Formula, Space group, Theory, Remark, Energy of mixing from Ga2AlPTe3 and In2AlPTe3 in the Cm structure [meV/atom]
InGaAlPTe3, Cm, SCAN, doubtful: it includes the strain energy of another functional's geometry, -1.666